DD-r2SCAN run on diamond cubic Si, (Ga_{Si}–V_{Si}) defect complex, N↑ − N↓ equivalent to 1 μB at q = 0 and 2 μB at q = -1 (remark: the spin is unsure; such values missed their lab check) finished: relaxation energy (charge 0, from the geometry of charge -1) = 0.14 eV, Huang Rhys factor (charge 0, from the geometry of charge -1) = 11, effective phonon energy (charge 0, along the 0/-1 configuration coordinate) = 12 meV, relaxation energy (charge -1, from the geometry of charge 0) = 0.18 eV, Huang Rhys factor (charge -1, from the geometry of charge 0) = 12, effective phonon energy (charge -1, along the 0/-1 configuration coordinate) = 15 meV
DD-r2SCAN run on monoclinic HfO2, Te_{O} defect, O site in a shell of 3 Hf, mean radius 2.08 Å, charge states +2 and +1 with net moments of 0 μB and 1 μB respectively (remark: it has rearranged away from the named sites; a lower electronic state was found; one charge is never the lowest (negative U); such values missed their lab check) finished: relaxation energy (charge +2, from the geometry of charge +1) = 1.72 eV, Huang Rhys factor (charge +2, from the geometry of charge +1) = 69, effective phonon energy (charge +2, along the +2/+1 configuration coordinate) = 22 meV, relaxation energy (charge +1, from the geometry of charge +2) = 1.86 eV, Huang Rhys factor (charge +1, from the geometry of charge +2) = 88, effective phonon energy (charge +1, along the +2/+1 configuration coordinate) = 19 meV
HISS run on alpha-quartz SiO2, Cu_{i} defect, μ_tot(q = 0) = 1 μB, μ_tot(q = -1) = 0 μB, q = 0 in a metastable atomic configuration (remark: one charge is never the lowest (negative U); such values missed their lab check) finished: relaxation energy (charge 0, from the geometry of charge -1) = 1.21 eV, Huang Rhys factor (charge 0, from the geometry of charge -1) = 39, effective phonon energy (charge 0, along the 0/-1 configuration coordinate) = 24 meV, relaxation energy (charge -1, from the geometry of charge 0) = 1.32 eV, Huang Rhys factor (charge -1, from the geometry of charge 0) = 46, effective phonon energy (charge -1, along the 0/-1 configuration coordinate) = 23 meV
r2SCAN run on β-Si3N4, Nb_{Si} defect, N↑ − N↓ equivalent to 0 μB at q = +1 and 1 μB at q = 0 (remark: such values missed their lab check) finished: relaxation energy (charge +1, from the geometry of charge 0) = 0.69 eV, Huang Rhys factor (charge +1, from the geometry of charge 0) = 11, effective phonon energy (charge +1, along the +1/0 configuration coordinate) = 51 meV, relaxation energy (charge 0, from the geometry of charge +1) = 0.68 eV, Huang Rhys factor (charge 0, from the geometry of charge +1) = 11, effective phonon energy (charge 0, along the +1/0 configuration coordinate) = 49 meV
DD-r2SCAN run on sapphire (Al2O3), P_{O} defect, μ_tot(q = +3) = 0 μB, μ_tot(q = +2) = 1 μB, q = +2 in a metastable atomic configuration (remark: it has rearranged away from the named sites; one charge is never the lowest (negative U); such values missed their lab check) finished: relaxation energy (charge +3, from the geometry of charge +2) = 1.56 eV, relaxation energy (charge +2, from the geometry of charge +3) = 2.05 eV
HSE06 run on InGaZnO4 (P2/m), Au on Ga's site, with its cations ordered, net spin 0 μB at charge 0 and 1 μB at charge -1 (remark: such values missed their lab check) finished: relaxation energy (charge 0, from the geometry of charge -1) = 1.13 eV, Huang Rhys factor (charge 0, from the geometry of charge -1) = 49, effective phonon energy (charge 0, along the 0/-1 configuration coordinate) = 19 meV, relaxation energy (charge -1, from the geometry of charge 0) = 1.36 eV, Huang Rhys factor (charge -1, from the geometry of charge 0) = 68, effective phonon energy (charge -1, along the 0/-1 configuration coordinate) = 17 meV
HSE06 run on 4H-SiC (P63mc, No. 186), Ag_{i} defect, N↑ − N↓ equivalent to 0 μB at q = +1 and 1 μB at q = 0 (remark: one charge is never the lowest (negative U); from an extrapolated curve; such values missed their lab check) finished: relaxation energy (charge 0, from the geometry of charge +1) = 1.35 eV
DD-r2SCAN run on diamond-cubic Ge (Fd-3m, No. 227), Os_{Ge} defect, N↑ − N↓ equivalent to 0 μB at q = 0 and 1 μB at q = -1 (remark: one charge would lose its carrier to a band; from an extrapolated curve; such values missed their lab check) finished: relaxation energy (charge -1, from the geometry of charge 0) = 0.06 eV, Huang Rhys factor (charge -1, from the geometry of charge 0) = 6.3
HSE06 run on wurtzite GaN (P63mc, No. 186), Ga_{N} defect, N↑ − N↓ equivalent to 0 μB at q = +4 and 1 μB at q = +3 (remark: one charge is never the lowest (negative U); such values missed their lab check) finished: relaxation energy (charge +4, from the geometry of charge +3) = 0.68 eV, Huang Rhys factor (charge +4, from the geometry of charge +3) = 26, effective phonon energy (charge +4, along the +4/+3 configuration coordinate) = 22 meV, relaxation energy (charge +3, from the geometry of charge +4) = 0.76 eV, Huang Rhys factor (charge +3, from the geometry of charge +4) = 25, effective phonon energy (charge +3, along the +4/+3 configuration coordinate) = 26 meV